Calculated properties

formula, symmetry, system, method, remark, surface energy [J/m²]
Ti5VC6(010) slab, "C2/m, monoclinic", slab thickness = 9.0 Å, DFT-PBE, doubtful: it includes the strain energy of another functional's geometry, 3.67
Cd2HgSSe2(100) slab, "Imm2, orthorhombic", slab thickness = 8.5 Å, PET-OMAD-S (machine-learned potential), -, 0.30